DFT-HSE06 predicts that substitutional Li on the Zn site (LiZn) in tetragonal Y-Hf-Zn compound YHfZn$_{2}$ in P4/mmm (sublattice concentration 1/16) has a DOS within ~0.4 eV of E$_{F}$ of 0.517 states/eV per atom.